{"formula": "CsCl-type RuAl Σ3 (112)[1-10] symmetric tilt boundary with interstitial H", "case": "1.15 solute atoms per nm²", "xc": "r²SCAN", "remark": "not checked against measurements", "energy of segregation from the same kind of site in bulk RuAl to the most stable site (negative if bound) [eV]": -0.28}